Simulation summary

When SnK2SbH in P21/m is calculated with r2SCAN+rVV10 shifted to the HSE06 gap, the refractive index at long wavelengths is 2.63, the electronic permittivity is 6.92, the refractive index at 589 nm is 3.26, the birefringence at long wavelengths is 0.697, the birefringence at 589 nm is 1.496 and the onset of direct absorption at 1 per μm is 1.16 eV.

When BiRbS2 in R3m is calculated with r2SCAN+rVV10 shifted to the HSE06 gap, the refractive index at long wavelengths is 2.71, the electronic permittivity is 7.35, the refractive index at 589 nm is 3.01, the birefringence at long wavelengths is 0.218, the birefringence at 589 nm is 0.328 and the onset of direct absorption at 1 per μm is 2.69 eV.